Computed values

* 3R-MoSSe, 2D form, 4 ML: LDA (remark: doubtful) work function 5.76 eV
* orthorhombic In2AlN3(100) slab (space group Cmc21), d_slab = 10.3 Å: GGA-PBE electron affinity 4.36 eV